NaBaSrO6I (F-43m) by HSEsol (remark: doubtful: the cell and its end members may not have kept one structure) => mixing enthalpy with respect to Fm-3m NaBa2O6I and Fm-3m NaSr2O6I 6.218 meV atom⁻¹